Compound  Symmetry  Theory  Result
monoclinic Fe3RuS8  P2/m, no. 10  r2SCAN+rVV10  V/N 13.9 A^3/atom
tetragonal CaLaBC2  I4mm, no. 107  DFT (r2SCAN)  enthalpy of formation -0.34 eV/atom